a mean-field microkinetic model on rev-vdW-DF2 (worse than guessing on published processes) gives thermal ALD Ir on Ir(111), pulse sequence IrCl₃ → 1,3-cyclohexadiene (doses: 10 Pa for 2 s then 100 Pa for 10 s, with 5 s purges, chd: 1,3-cyclohexadiene) (remark: this model missed its lab check; whether it grows is reversed if a metal atom can join or leave the film with one halogen; by-products leave only because the model's crowding weakens their binding; unlimited, CVD-like growth from an endless supply of gas, with solid C favoured; growth may be false, as a reactant would probably just condense) a net growth per cycle (GPC) of Ir at 300 °C of 3.5 atoms/nm² and a net growth per cycle (GPC) of Ir at 400 °C of 240 atoms/nm².